First-principles data

Mg3BN3 [P4/mmm], Pb substituting for B, 1 in 8 by DFT (r2SCAN) (remark: doubtful) → net magnetic moment of the simulation cell (spin only) 0.333 μB, maximum local spin moment 0.154 μB
Li2MnSnSe4 [I-4, No. 82], neutral point defect V_{Sn}, 32-site supercell by DFT (PBEsol) → net magnetic moment of the simulation cell (spin only) 0.003 μB, maximum local spin moment 3.625 μB
half-Heusler lithium magnesium nitride, point defect Cd_{Li}, substitution level 1/16 by rVV10 (remark: doubtful) → net magnetic moment of the simulation cell (spin only) 0.185 μB, maximum local spin moment 0.011 μB
RbLiWO4 [I-4, No. 82], neutral point defect V_{Li}, 28-site supercell by r²SCAN+rVV10 → net magnetic moment of the simulation cell (spin only) 1 μB, maximum local spin moment 0.119 μB
CuB2SnO6 [P-1, No. 2], neutral point defect V_{B}, 30-site supercell by r²SCAN+rVV10 → net magnetic moment of the simulation cell (spin only) 4 μB, maximum local spin moment 0.926 μB
ordered Sb2Se1.5Te1.5, point defect Sn_{Sb} (site 1 of 4) in a sheet, Sn doping level: 12.5% by DFT (PBEsol) (remark: doubtful: the moment doesn't fit the electron count, so bands are partly filled on this k-mesh) → net magnetic moment of the simulation cell (spin only) 0.778 μB, maximum local spin moment 0.127 μB
Ba2IrZnO6 [Fm-3m], F substituting for O, 1 in 18 by hybrid DFT (HSE06) (remark: not the ground state) → net magnetic moment of the simulation cell (spin only) 8 μB, maximum local spin moment 1.517 μB
KLi2SbSe4 [I-42m, No. 121], point defect Br_{Se}, substitution level 1/16 by rSCAN → net magnetic moment of the simulation cell (spin only) 0.999 μB, maximum local spin moment 0.179 μB
Fr2PtH4 [I4/mmm], neutral H vacancy, 28-atom cell by DFT (PBEsol) → net magnetic moment of the simulation cell (spin only) 1 μB, maximum local spin moment 0.108 μB
K2NiF6 [Fm-3m], neutral F vacancy, 36-atom cell by DFT (r2SCAN) → net magnetic moment of the simulation cell (spin only) 1 μB, maximum local spin moment 0.804 μB
cubic CaSiO3 perovskite [Pm-3m], H substituting for O, 1 in 24 by PBEsol+D3(BJ) → net magnetic moment of the simulation cell (spin only) 0.959 μB, maximum local spin moment 0.176 μB
CaMgTi2O6 [R3], neutral Ca vacancy, 40-atom cell by DFT (PBEsol) → net magnetic moment of the simulation cell (spin only) 2 μB, maximum local spin moment 0.277 μB
Rb2SnAs2 [Ibam, No. 72], point defect Ge_{As}, substitution level 1/12 by DFT (PBEsol) → net magnetic moment of the simulation cell (spin only) 1 μB, maximum local spin moment 0.311 μB
ordered In0.75Ga0.25Se [P-6m2, No. 187], point defect P_{Se} (site 1 of 4), substitution level 1/24 by HSE06+D3(BJ) (remark: doubtful) → net magnetic moment of the simulation cell (spin only) 1 μB
NbSeI3 [C2/c, No. 15], point defect Cl_{Se}, substitution level 1/8 by DFT-LDA → net magnetic moment of the simulation cell (spin only) 0.991 μB, maximum local spin moment 0.370 μB
Mg2ZrSnO6 [R3], neutral Mg vacancy (site 2 of 2), 40-atom cell by DFT (r2SCAN) → net magnetic moment of the simulation cell (spin only) 2 μB, maximum local spin moment 0.284 μB